Simulation summary

With DFT (PBEsol), we obtain for Cd3MgZn2O6 [P31m] a volume of 13.8 Å³/atom.
With optB88-vdW, we obtain for ZrV2CN2 [P3m1, #156] a density of states within about 0.4 eV of the Fermi level of 0.667 states/eV per atom.
Calculations on the TiMo2Si6(001) surface [C222, #21] (film 12.9 angstroms in thickness) with DFT (PBE) yield a density of states within about 0.2 eV of the Fermi level of 0.450 states/eV per atom.
With DFT (PBEsol), we obtain for the Cs3Rb3Cl3IBr2(100) surface [Cmm2, #35] (film 8.7 angstroms in thickness) a mean distance to the nearest neighbour of 3.425 Å, a distance between the film's outermost nuclei of 6.504 Å and a shortest distance between two atoms of 3.278 Å.